Crystal & Symmetry & Functional & Calculated bandgap energy [eV] \\
\hline
Cs2Ni2O3 & C2/m & r²SCAN & 0.37 \\
LiGa2Al4SnAs7 & R3m & HSE & 1.58 \\